DFT results

HSE06-D3(BJ)//r2SCAN+rVV10 with a CCSD(T) cluster correction gives the etch step (*Si)(*SiH)SiF2 + HF(g) → (*Si)SiF3 + *SiH2 (HF breaking the Si-Si chain bond; once the site has reacted with 1 HF) on H/Si(110) at a coverage of one H on every top-layer Si atom (A<sub>cell</sub> = 1.25 nm²) (remark: r2SCAN+rVV10 missed its lab check on barriers) a forward barrier from the adsorbed state of 1.60 eV, a ΔE‡ measured from the separated reactants of 1.37 eV and a reverse barrier of 2.01 eV.
RPBE gives TiAl (space group P4/mmm) (L10 structure, in tension along [001], other stresses relaxed) (remark: the same calculation in r2SCAN missed its lab check; in r2SCAN an instability sets in before the peak) an ideal tensile strength (first maximum of the true stress) of 26.5 GPa.
RPBE on rescaled r2SCAN geometries predicts that one H atom captured by the C monovacancy in hafnium carbide (HfC) (space group Fm-3m, No. 225) (C vacancy creation plus H insertion beside 6 Hf, chemical potentials set by H<sub>2</sub> gas and pure carbon) (remark: not checked against measurements) has a solution energy without ZPE correction of 0.50 eV and a dissolution energy with r2SCAN zero-point correction of 0.50 eV.
transition-state theory with Eckart tunneling on ωB97M-V//ωB97X-D3(BJ) gives the gas-phase insertion MoH2Cp2 + SiF2 → MoH(SiHF2)Cp2 (remark: this method missed its lab check on rates; part of the path wasn't followed, so the barrier may be higher; may be far slower at low pressure) a log10 per-collision reaction probability (HPL, 100 °C) of -9.9, a log10 per-collision reaction probability (HPL, 200 °C) of -8.9, a log10 per-collision reaction probability (HPL, 300 °C) of -8.2 and a log10 per-collision reaction probability (HPL, 400 °C) of -7.7.